DFT results

crystal & system & functional & remark & result \\
\hline
clean (110) surface of tungsten & reaction MoF6 → MoF5* + F* at a full inhibitor layer of butanethiol (bound by BuSH → C4H9S* + ½ H2; 6.1 per nm²), at a gas pressure of 10 Pa, in a 1.48 nm² simulation cell & transition-state theory on optB88-vdW//r2SCAN+rVV10 & not checked against measurements; each molecule is taken to wait as the bound ion; from a constrained structure, not a true saddle; other bonds change too; the adsorbed precursor is ionized, so this holds only at about one per cell; the inhibitors move aside, over an unknown barrier; the top may be a constrained point on the way into the layer; with estimated vibrations & log10 of the net rate per site in s⁻¹ at 250 °C, ignoring competing reactions -9.1; log10 of the net rate per site in s⁻¹ at 400 °C, ignoring competing reactions -5.1; log10 of the net rate per site in s⁻¹ at 550 °C, ignoring competing reactions -4.8 \\
a-HfO₂ with a surface OH coverage of 6.7 per nm² & reaction HfCl4 → HfCl3* + Cl* at a full inhibitor layer of HCOOH (bound by HCOOH + OH* → CHO2* + H2O; 6.7 per nm²), at a gas pressure of 10 Pa, in a 1.19 nm² simulation cell & transition-state theory on optB88-vdW//r2SCAN+rVV10 & not checked against measurements; from a constrained structure, not a true saddle; one patch of a glass that a learned potential made; other bonds change too; the product can fall back, so it assumes a further step that takes 1 s; with estimated vibrations & log10 of the net rate per site in s⁻¹ at 150 °C, ignoring competing reactions -17.7; log10 of the net rate per site in s⁻¹ at 250 °C, ignoring competing reactions -16.9; log10 of the net rate per site in s⁻¹ at 350 °C, ignoring competing reactions -16.3 \\
clean NiAl(110) surface & full inhibitor layer of butanethiol (bound by BuSH → C4H9S* + ½ H2), 0.92 nm² surface unit cell, packing density 6.5 molecules/nm² & optB88-vdW//r2SCAN+rVV10 & r2SCAN+rVV10 missed its lab check on layers' densities and losses & mean reaction energy, ΔE_rxn, per molecule -1.28 eV \\
clean TiN(100) surface & RuO4 adsorbed on a full inhibitor layer of octylphosphonic acid (bound by OctPO3H2 → PC8H18O3* + ½ H2; 5.0 per nm²), cell footprint 1.78 nm² & rev-vdW-DF2//r2SCAN+rVV10 & not checked against measurements; its electronic state is in doubt & adsorption energy of the intact molecule, negative when bound -3.82 eV \\
methylated amorphous SiO₂ as a model for SiOCH, with 2.8 Si–CH₃ nm⁻² and 1.4 OH nm⁻² & reaction O-[C3H9Si]* + Co(iPr-amd)2 → O-Co(iPr-amd)* + [C3H9Si]iPr-amd (Co(iPr-amd)2 = bis(N,N'-diisopropylacetamidinato)cobalt) at a full inhibitor layer of (dimethylamino)trimethylsilane (bound by SiMe3(NMe2) + H* → SiC3H9* + C2H7N; 0.7 per nm²), at a gas pressure of 10 Pa, in a 1.45 nm² simulation cell & transition-state theory on r2SCAN+rVV10 & not checked against measurements; one patch of a glass that a learned potential made; the slab may have a lower form; with estimated vibrations & log10 of the net rate per site in s⁻¹ at 150 °C, ignoring competing reactions -22.6; log10 of the net rate per site in s⁻¹ at 250 °C, ignoring competing reactions -19.2; log10 of the net rate per site in s⁻¹ at 350 °C, ignoring competing reactions -16.8 \\
bare Ru(0001) & reaction Hf(NMe2)4 → C8H23HfN4* + H* (by C-H scission; Hf(NMe2)4 = tetrakis(dimethylamido)hafnium) at a full inhibitor layer of pentanenitrile (bound by BuCN → C5H8N* + ½ H2; 2.5 per nm²), less one molecule per cell,, 1.57 nm² cell, gas at 10 Pa & transition-state theory on optB88-vdW//r2SCAN+rVV10 & not checked against measurements; a higher saddle may lie on the way; an unconfirmed saddle; no path to this product was searched; with estimated vibrations & common logarithm of the rate coefficient for the reverse process (per second) at 250 °C 6.8 \\
OH-terminated wz-CoO(0001), 5.7 bridge-bonded OH per nm², a model for cobalt's native oxide & reaction C2H5O* + H2O → EtOH + OH* at a full inhibitor layer of ethanol (bound by EtOH + OH* → C2H5O* + H2O; 5.7 per nm²), at a gas pressure of 10 Pa, in a 1.40 nm² simulation cell & transition-state theory on optB88-vdW//r2SCAN+rVV10 & r2SCAN+rVV10 missed its lab check on layers' densities and losses; includes a rearrangement of the surface; the reference surface relaxed to a lower form; this method nearly closes the oxide's gap & Arrhenius activation energy referenced to the adsorbed state at 250 °C 0.58 eV; decadic logarithm of the rate coefficient in s⁻¹ for reaction out of the adsorbed state at 250 °C 7.8 \\
clean (111) surface of copper & trichloro(cyclopentadienyl)hafnium adsorbed on a full inhibitor layer of acetic acid (bound by AcOH → C2H3O2* + ½ H2; 6.7 per nm²), at a gas pressure of 10 Pa, in a 1.48 nm² simulation cell & transition-state theory on r2SCAN+rVV10 & not checked against measurements; with estimated vibrations & log10 of the equilibrium fractional coverage by the intact molecule at 250 °C, ignoring reactions -10.6 \\
a-Al₂O₃ with a surface OH coverage of 7.2 per nm² & reaction SiMe2Cl2 → SiMe2Cl* + Cl* (with one of the surface's OH pulled off it and onto the Si in the product's settled form, so that the unit has no bond to the surface; SiMe2Cl2 = dichlorodimethylsilane), at a gas pressure of 10 Pa, in a 1.11 nm² simulation cell & transition-state theory on optB88-vdW//r2SCAN+rVV10 & r2SCAN+rVV10 missed its lab check on sticking probabilities; a lower path may exist; a product has no bond to the surface, and might desorb; one patch of a glass that a learned potential made; the product can fall back, so it assumes a further step that takes 1 s; the slab has a lower form; with estimated vibrations & log10 of the net rate per site in s⁻¹ at 150 °C, ignoring competing reactions -4.4; log10 of the net rate per site in s⁻¹ at 250 °C, ignoring competing reactions -3.7; log10 of the net rate per site in s⁻¹ at 350 °C, ignoring competing reactions -3.3; log10 of the net rate per site in s⁻¹ at 450 °C, ignoring competing reactions -3.9 \\
disordered RuO2 layer on Ru(0001), with 3.8 OH per nm² (a model of ruthenium's native oxide), carrying the product of O-H* + Ru(tmm)(CO)3 → O-Ru(CO)3(tmm·H)* & H2 adsorbed, cell footprint 1.57 nm² & RPBE//r2SCAN+rVV10 & not checked against measurements; its electronic state is in doubt; one patch of a glass that a learned potential made; the reference surface relaxed to a lower form & adsorption energy of the intact molecule, negative when bound 0.13 eV \\
bare Co(0001) & reaction Hf(OiPr)4 → C12H27HfO4* + H* (by C-H scission; Hf(OiPr)4 = tetraisopropoxohafnium), 1.47 nm² cell & r2SCAN+rVV10 & - & Bader charge on the reacting Co atom in the transition state 0.05 e; Bader charge on the reacting C atom in the transition state 0.78 e; Bader charge on the reacting H atom in the transition state -0.27 e \\
uncovered cubic TaN(100) in a distorted form & ethanol adsorbed, cell footprint 1.54 nm² & rev-vdW-DF2//r2SCAN+rVV10 & not checked against measurements; a structure isn't fully relaxed; its electronic state is in doubt; the ideal slab's distortion is peculiar to this cell & adsorption energy of the intact molecule, negative when bound -1.09 eV \\
hydroxylated (0001) surface of hexagonal La₂O₃ with 10.0 OH groups per nm² & reaction O-H* + HfCl4 → O-HfCl3* + HCl at a full inhibitor layer of butanethiol (bound by BuSH + OH* → C4H9S* + H2O; 5.8 per nm²), cell footprint 1.20 nm² & optB88-vdW//r2SCAN+rVV10 & not checked against measurements; a higher saddle may lie on the way; from a constrained structure, not a true saddle; other bonds change too; the slab has a lower form; the surface has many forms, and lower ones may exist & apparent barrier (transition state vs. separated reactants) 1.82 eV; E_TS − E_IS, with the adsorbed state as initial state (IS) 2.29 eV; increase in TS energy caused by the inhibitor, relative to the uninhibited surface, each at its best site 4.13 eV \\
bare Mo(110) & bis(cyclopentadienyl)cobalt adsorbed, 1.12 nm² cell, gas at 10 Pa & transition-state theory on rev-vdW-DF2//r2SCAN+rVV10 & this method missed its lab check on desorption; crowded by its periodic images; the adsorbed molecule has a nearly broken bond & log10 of the equilibrium fractional coverage by the intact molecule at 250 °C, ignoring reactions 0.0 \\
non-crystalline Si₃N₄ with 4.3 surface NH₂ and 4.3 surface NH per square nanometer & reaction N-H* + MoCp2H2 → N-MoH2(C5H5)* + CpH (MoCp2H2 = bis(cyclopentadienyl)dihydridomolybdenum) at a full inhibitor layer of acetic acid (bound by AcOH + NH2* → C2H3O2* + NH3; 4.3 per nm²), cell footprint 1.16 nm² & r2SCAN+rVV10 & not checked against measurements; its edge-sharing tetrahedra may be unusually reactive; one patch of a glass that a learned potential made; other bonds change too; the slab has a lower form & reaction energy before product desorption, relative to the separated reactants 1.20 eV; ΔE, separated reactants → separated products 2.28 eV \\
Cl/Si(100)-(2×1) at one Cl per dimer atom & reaction Mo(PhEt)2 → Mo(PhEt)* + PhEt (Mo(PhEt)2 = bis(ethylbenzene)molybdenum), cell footprint 1.18 nm² & rev-vdW-DF2//r2SCAN+rVV10 & r2SCAN+rVV10 missed its lab check on barriers; a lower path may exist; a structure isn't fully relaxed; from a constrained structure, not a true saddle; its electronic state is in doubt & apparent barrier (transition state vs. separated reactants) 1.14 eV \\